First-principles data

| Formula | Space group | Method | Result |
|---|---|---|---|
| ZnIn2SiN4 | I-42m | PBEsol | average volume per atom 12.7 Å³/atom |
| NaYSeTe | R3m | LDA | E$_{f}$ -1.60 eV/atom |
| Ga$_{7}$P$_{2}$As$_{2}$Sb$_{3}$ | I$\bar{4}$m2 | PET-MAD-S 1.6 (machine-learned potential) | E$_{f}$ -0.33 eV/atom |
| YZrSnC | P-6m2 | PET-OMAD-S (machine-learned potential) | elastic stiffness coefficient c$_{44}$ 62.73 GPa; Voigt-Reuss-Hill Poisson ratio ν$_{VRH}$ 0.251; longitudinal sound speed in the polycrystalline material 5.243 km s⁻¹; isotropic aggregate V$_{S}$ 3.023 km s⁻¹; elastic Debye temperature θ$_{D}$ 372.0 K |